{"formula": "monoclinic Rb3Y2ScSe3S3", "sg": "C2/m, monoclinic", "xc": "DFT-r2SCAN", "formation energy from the elements [eV atom⁻¹]": -2.03}